Crystal & System & Functional & Remark & Result \\
\hline
zinc-blende GaAs & Mo_Ga center, in its lowest form at each charge & HSE & - & isotropic principal value of the elastic dipole (positive if it expands the crystal) (charge -1, Fermi level at the valence band top) 0.9 eV \\
cubic GaP & Agᵢ center, in the lowest form on its migration path & GGA-PBEsol & a rival form or path lies close; not checked against measurements & isotropic principal value of the elastic dipole (positive if it expands the crystal) (charge +1, Fermi level at the valence band top) 9.3 eV \\